At the r2SCAN+rVV10 level, MgSnF4 (C2) shows a density of 4.42 g/cm³, an energy above competing phases of 45 meV/atom and a cohesive energy of 4.59 eV/atom.

At the the study of a defect (r2SCAN, along one configuration coordinate) level, a Ti-on-Cu substitution (Ti_Cu) in Cu6Zn3Sn3Se4S8 (No. 8) shows a width of the defect's emission band at half its height, at 300 K of 0.23 eV and a defect's Huang-Rhys factor of 6.0.

At the r²SCAN level, antiperovskite Fe3RhN (No. 221) shows a volume of 11.3 Å³ per atom.

According to r²SCAN, SrTi7Ta8C16 (P-1) has a density of 9.65 g/cm³, an energy above competing phases of 154 meV/atom, a cohesive energy of 7.57 eV/atom and a states at Fermi level of 0.27 per eV per atom.

At the r2SCAN+rVV10 level, Ti2CuSb3 (No. 115) shows a density of 7.44 g/cm³, an energy above competing phases of 69 meV/atom, a cohesive energy of 4.07 eV/atom and a states at Fermi level of 0.60 per eV per atom.

At the r2SCAN+rVV10 level, CaScSb (No. 139) shows a shear modulus of 35 GPa and a Young's modulus of 86 GPa.

According to r2SCAN+rVV10, Sc2FeSi2 (No. 12) has a surface energy of the lowest termination of the easiest face of 1.47 J/m² and a work function of the lowest termination of the easiest face of 3.21 eV.

At the HSE06 level, Pb5Zr2Ti3O15 (PZT 40/60) (No. 35) shows a volume of 13.7 Å³ per atom.